Computed values

r2SCAN+rVV10 run on hydroxylated m-HfO₂(1̄11) with 2.3 terminal and 2.3 bridging OH per nm², reaction OH* + NH3 → NH2* + H2O (surface group's replacement), 1.31 nm² cell finished: length of the newly formed Hf–N bond in the product = 2.07 Å